Computed values

AgCdIn2V3O12 (C2/c), (110) surface plane; r2SCAN meta-GGA; VBM depth below vacuum: 6.55 eV
Rb3NbO4 (Pnma), (111) surface plane; r2SCAN meta-GGA; VBM depth below vacuum: 4.10 eV
RbCu3O4 (P4/mmm), (001) surface plane; r2SCAN+U+rVV10; VBM depth below vacuum: 3.79 eV
ZnBe2O3 (Cmc21), (010) surface; r2SCAN meta-GGA; VBM depth below vacuum: 6.74 eV
CsSc3O5 (P-6m2), (0001) surface plane; r2SCAN+rVV10; VBM depth below vacuum: 2.27 eV
La2AlIrO6 (P21/c), (11-2) surface plane; DFT (PBEsol); VBM depth below vacuum: 4.65 eV
gadolinium tantalate (P2/c), (010) surface plane; r2SCAN+rVV10; VBM depth below vacuum: 7.67 eV
CsNdTe2 (R-3m), (10-14) surface; r2SCAN meta-GGA (remark: 4f levels left out); VBM depth below vacuum: 4.51 eV
KCuSnTe2 (Pnma), (101) surface plane; r2SCAN meta-GGA; VBM depth below vacuum: 3.45 eV
ZnMoN2 (R3m), (11-20) surface plane; r2SCAN meta-GGA; VBM depth below vacuum: 5.00 eV
AlSF (P42/mmc), (101) surface; DFT (PBEsol); VBM depth below vacuum: 7.02 eV
AgZn2AlO4 (I-42m), (101) surface; r2SCAN meta-GGA; VBM depth below vacuum: 5.81 eV
ThHfO4 (I41/a), (112) surface; r2SCAN+rVV10; VBM depth below vacuum: 6.22 eV
K2CuSbSe4 (I-4), (100) surface; r2SCAN meta-GGA; VBM depth below vacuum: 5.22 eV
AgInZrF8 (P-1), (001) surface plane; r2SCAN meta-GGA; VBM depth below vacuum: 7.48 eV
lithium indium selenide (Pna21), (010) surface plane; r2SCAN+rVV10; VBM depth below vacuum: 6.24 eV